Calculated properties

Task: estimate the GGA-PBEsol result for the (001) surface plane of ScNaSi2O6 (C2/c, No. 15) (film thickness 7.7 Å).
Answer: E_vac − E_CBM 3.68 eV

Q: What does r²SCAN give for ordered Ta1.5Nb1.5C2N (Pm, No. 6)?
A: The ρ_calc is 10.39 g cm⁻³, the ⟨d_NN⟩ is 2.119 angstrom, the lattice parameter a is 5.376 angstrom, the b is 2.957 angstrom, the c is 9.022 angstrom and the cell angle beta (conventional cell) is 90.01 deg.

Task: estimate the r²SCAN result for a (100)-cut slab of HfO2 (approx. thickness 10 Å, Se instead of the outermost O).
Answer: E_vac − E_CBM 4.76 eV

Q: What does GGA-PBE give for the (010) surface plane of AuIn2Sb3 (Imm2, No. 44) (film thickness 14.0 Å) (remark: doubtful: it includes the strain energy of another functional's geometry)?
A: The γ_surf is 0.33 J/m².

Q: What does HSE06@PBE give for the (100) surface of HfGeO4 (Cmmm) (13.2 Å film)?
A: The E_vac − E_CBM is 6.45 eV.

Q: What does r²SCAN give for the (100) surface of Ni4As3Bi (Imm2) (3.7 Å film) (remark: doubtful: it includes the strain energy of another functional's geometry)?
A: The γ_surf is 0.50 J/m².

Task: estimate the DFT-LDA result for the (010) surface plane of Cd2CaC3N6 (C2/m, No. 12) (film thickness 10.7 Å).
Answer: E_vac − E_CBM 3.06 eV

Q: What does DFT-LDA give for a (110)-cut slab of Al (approx. thickness 10 Å, Cu instead of the outermost Al)?
A: The electronic DOS in a window of about ±0.2 eV centered on the Fermi energy is 0.316 states/eV per atom.

Task: estimate the r2SCAN+D4 result for the (110) surface plane of fcc In (film thickness 9.8 Å).
Answer: WF 3.88 eV
Measurements on In (tetragonal, In type, I4/mmm) find a work function of 4.08 eV.

Task: estimate the GGA-PBE result for the (101) surface of W2B (I4/mcm) (9.1 Å film).
Answer: ⟨d_NN⟩ 2.330 angstrom, extent of the slab's atomic coordinates along the surface normal 7.454 angstrom and shortest interatomic distance d_min 2.298 angstrom

Task: estimate the GGA-PBE result for the (0001) surface plane of 4H-Cu (P6_3/mmc, No. 194) (film thickness 4.2 Å).
Answer: ⟨d_NN⟩ 2.563 angstrom, extent of the slab's atomic coordinates along the surface normal 2.087 angstrom and shortest interatomic distance d_min 2.563 angstrom

Q: What does GGA-PBE give for the (11-20) surface plane of SnCdS3 (R-3, No. 148) (film thickness 13.2 Å)?
A: The E_vac − E_VBM is 6.42 eV.